Calculations on a carbon dangling bond back-bonded to three silicon atoms near the interface of SiO2 on the polar basal faces of 4H-SiC (model #3) (0.8 Å into the 4H-SiC from interface 2, the C face, (000-1), of 4H-SiC against SiO2, total charge +1, reaction: C-H + H in a bond of the channel → bare C + H2) with HISS (remark: one path at one site in one model; the bonds that change differ from those named; the same calculation in HSE06 missed its lab check) yield a forward reaction barrier of 2.58 eV, an activation energy for the reverse reaction, E_a,r of 0.18 eV and an energy change of the reaction (products minus reactants) of 2.40 eV.
With RPBE//r2SCAN+rVV10, we obtain for the reaction N-AlMe(OiPr)* + N2H4 → N-Al(OiPr)(NHNH2)* + CH4 (co-reactant's ligand exchange; following N-H* + AlMe2(OiPr) → N-AlMe(OiPr)* + CH4; the grafted Al is bonded to one N and two NH2 of the surface) on (0001)-oriented beta-Si3N4 with surface concentrations of 6.0 NH2/nm2 and 6.0 NH/nm2 (periodic cell with a 1.50 nm² cross section) (remark: not checked against measurements) a ΔE_ads of the pre-reaction complex (negative when bound) of -0.01 eV, a ΔE_rxn (separated reactants → separated products) of -0.88 eV, an energy of reaction with all products still adsorbed, relative to the isolated reactants of -0.81 eV and an energy change on desorption of the product molecule (adsorbed → gas) of -0.07 eV.